{"compound": "gas-phase dipolar dissociation e⁻ + In(AsH3) → AsH3⁺ + In⁻ + e⁻", "method": "B2GP-PLYP-D3(BJ)//ωB97X-D3(BJ)", "remark": "not checked against measurements; an atom's spin-orbit lowering may be too small", "thermochemical threshold energy at 0 K [eV]": 9.53}
{"compound": "gas-phase dissociative electron attachment e⁻ + Ga(acac) → Ga + acac⁻", "system": "acac: acetylacetonato", "method": "ωB97M-V//ωB97X-D3(BJ)", "remark": "not checked against measurements", "thermochemical threshold energy at 0 K [eV]": 1.57}